r2SCAN+rVV10 run on CsAg2PSe4 in I222 finished: electron mass (along c) = 0.58 m_e, electron mass (along b) = 0.84 m_e, electron mass (along a) = 1.5 m_e
r2SCAN+U run on trigonal YFeTeO₆ in P3̄1c finished: net moment = 0.00 μB per atom
r²SCAN run on orthorhombic BaMg₆Sn₆ in Immm finished: plasma frequency = 3.95 eV, rms Fermi velocity = 5.89 ×10⁵ m/s, resistivity times mean free path = 20.1 ×10⁻¹⁶ Ω m², lowest plasma frequency = 2.90 eV, highest plasma frequency = 4.72 eV, resistivity times mean free path along best axis = 14.5 ×10⁻¹⁶ Ω m²
r²SCAN run on MnRhZn in Cm finished: shear modulus = 65.7 GPa, Young's modulus = 172 GPa, Poisson ratio = 0.31, density = 8.98 g/cm³, hydrostatic bulk modulus = 149 GPa, universal anisotropy index = 1.6
r²SCAN run on trigonal Ta₃W₄Mo₂ in P3̄m1 finished: resistivity times mean free path along worst axis = 10.6 ×10⁻¹⁶ Ω m²
r2SCAN+rVV10 run on triclinic KSbSeS in P1̄ finished: gap slope with pressure = -95.4 meV/GPa, theoretical gap slope with log volume = 1.74 eV, theoretical least direct gap slope with log volume = 1.89 eV, hydrostatic bulk modulus = 18.3 GPa
r²SCAN run on FeCuAl in P4/nmm finished: magnetisation = 0.73 T, spin polarisation at Fermi level = -33 %
r²SCAN run on cubic TaMnRuIr in F4̄3m finished: electrons per atom (filled shells, Ir 5d) = 8.0, band centre from the Fermi level (filled shells, Ir 5d) = -3.79 eV